DFT results

TiW2 [Cmmm, #65], (010)-oriented surface, 6.7 Å film by DFT (PBE) => mean distance to the nearest neighbour 2.705 Å, distance between the film's outermost nuclei 4.421 Å, shortest distance between two atoms 2.689 Å
delta1-molybdenum mononitride, (11-20)-oriented surface, 10.0 Å film by DFT (PBE) => density of states at the Fermi level 0.468 states/eV per atom
cadmium silicon arsenide [R3m, #160], (11-20)-oriented surface, 8.2 Å film by DFT (PBE) => electron affinity 4.53 eV; vs measured: CdSiAs2 (chalcopyrite, I-42d): electron affinity = 3.85 eV
WMoS3O [Amm2, #38] by r2SCAN meta-GGA (remark: doubtful: the cell and its end members may not have kept one structure) => energy of mixing from WMoO4 and WMoS4 in the Cmmm structure 107.8 meV/atom